| Compound | Space group | System | Functional | Remark | Result |
|---|---|---|---|---|---|
| Mn2Hg2S3Te | Pmmm | - | DFT-HSE06 | not the ground state; doubtful: it includes the strain energy of another functional's geometry | energy of formation -0.43 eV/atom |
| CCl₃F₃Si | C2/m | at 3 GPa | HSE12 | - | calculated smallest direct gap 8.206 eV |
| Pb₆SSe₄Te | P3m1 | - | DFT (LDA) | - | calculated smallest direct gap 0.429 eV |
| Cs₂NaLi₂Br₅ | C2/m | - | DFT (LDA) | - | calculated band gap 4.16 eV |
| Pb₂CdSn₃S₆ | C2/m | -3% uniaxial strain along [100] | DFT-HSE06 | - | calculated smallest direct gap 0.629 eV |
| Ti2Te | P63/mmc | - | DFT-r2SCAN | - | density 6.126 g/cm³; mean distance to the nearest neighbour 2.783 Å; lattice constant a 3.419 Å; lattice constant c 11.96 Å; mean distance from the Te site to its 6 nearest neighbours 2.783 Å |
| RbCrVCl₆ | P3̄1c | - | DFT-HSE06 | - | calculated band gap 2.05 eV |
| Nb₂TaC₂ | C2/c | - | DFT-HSE06 | - | volume 12.9 Å³/atom |
| PbHgS₂ | P3m1 | at 2 GPa | DFT-r2SCAN | - | lattice constant a 4.149 Å; lattice constant c 7.822 Å; density 6.722 g/cm³; mean distance to the nearest neighbour 2.600 Å; mean distance from the Hg site to its 4 nearest neighbours 2.542 Å |
| Ga₄Al₄Te₃SeS₄ | P3m1 | -3% uniaxial strain along [11-20] | HSE06+D3 | - | volume 25.5 Å³/atom |
| 2H delafossite copper(I) aluminate | - | +1.6% uniaxial strain along [11-20] | DD-r²SCANH | - | calculated smallest direct gap 4.299 eV |
| InAl₇As₇P | Cm | - | SevenNet-0 (machine-learned potential) | - | volume 23.8 Å³/atom |